DFT results

low-density amorphous InGaZnO4 (5.53 g/cm³), O atom (bonded to 1 In and 2 Ga; 3.46 Å from the defect) at an O vacancy (charge 0; the missing O was bonded to 1 Ga and 2 Zn; nearest metals Ga at 1.4 Å, Zn at 1.8 Å, Ga at 2.9 Å, Zn at 3.1 Å and Ga at 3.8 Å) | HSE06 on r2SCAN geometries (remark: such values missed their lab check; a learned potential made the glass) | nuclear quadrupole coupling constant C_Q of ¹⁷O: 5.69 MHz
amorphous indium gallium zinc oxide with an atomic ratio of In:Ga:Zn = 5:1:6, O atom (of a hydroxyl; neighbours Zn at 2.05 Å (which has 4 O), In at 2.37 Å (5 O), In at 2.41 Å (6 O); H at 0.970 Å; 0.97 Å from the defect) at interstitial H (charge -1; as a hydroxyl; nearest metals Zn at 2.4 Å, Zn at 2.5 Å, In at 2.6 Å, In at 2.6 Å and In at 3.1 Å) | HSE06 on r2SCAN geometries (remark: such values missed their lab check; a learned potential made the glass; it may ionize in a larger cell; metals trap two of the electrons, and in HSE06 such forms are almost never as stable as charge +1; includes a lasting rearrangement of the glass) | nuclear quadrupole coupling constant C_Q of ¹⁷O: -6.27 MHz | EFG tensor asymmetry: 0.43